Simulation summary

Formula	Symmetry	Method	Remark	Mixing energy relative to InGa$_3$As$_4$ and InGa$_3$N$_4$ in the Pm structure [meV per atom]
InGa$_3$As$_3$N	Pm, No. 6	DFT (LDA)	doubtful: it includes the strain energy of another functional's geometry	84.12